DFT results

LDA predicts that Al2PAs (R3m) (remark: doubtful: it includes the strain energy of another functional's geometry) has a formation energy per atom of -0.54 eV atom⁻¹.